Calculated properties

formula & case & functional & result \\
\hline
Si2Cl6 adsorbed on Ni/Si-terminated NiSi(111) precovered with 1.9 (EtCp) per nm² & 1.54 nm² cell & rev-vdW-DF2 & d(Cl–Si) in the adsorbate 2.05 angstrom; length of the Si–Si bond in the adsorbed state 2.35 angstrom \\
SiH2Cl2 adsorbed on Si-terminated IrSi(011) (axes b < a < c) precovered with 2.5 CH2CHCH2 per nm² & 1.57 nm² cell & rev-vdW-DF2 & d(Cl–Si) in the adsorbate 2.06 angstrom; longest Si-H bond length in the adsorbate 1.49 angstrom \\
Si$_{2}$Cl$_{6}$ on the Si-terminated TiSi$_{2}$(111) slab (Strukturbericht C54, initial I adatom density 5.1 per nm²) & 1.36 nm² cell & rev-vdW-DF2 & d(Cl–Si) in the adsorbate 2.05 angstrom; length of the Si–Si bond in the adsorbed state 2.34 angstrom \\
adsorbed SiCl$_{4}$ on the silicon-terminated (111) surface of NiSi$_{2}$ already bearing 1.7 PF$_{3}$ per square nanometer & 1.15 nm² cell & rev-vdW-DF2 & d(Cl–Si) in the adsorbate 2.04 angstrom \\